Computed values

r²SCAN predicts that tetragonal tantalum trialuminide (TaAl3) (I4/mmm, #139) (D0₂₂ structure, uniaxial compression along [100], other stresses relaxed) has a length of the most stretched Ta–Al bond at 10% compressive strain of 2.963 Å, a length of the most stretched Ta–Al bond at 11% compressive strain of 2.980 Å, a length of the most stretched Ta–Al bond at 11.6% compressive strain of 2.989 Å, a length of the most stretched Ta–Al bond at 12% compressive strain of 2.997 Å, a length of the most stretched Ta–Al bond at 12.5% compressive strain of 3.007 Å and a length of the most stretched Ta–Al bond at 13% compressive strain of 3.017 Å.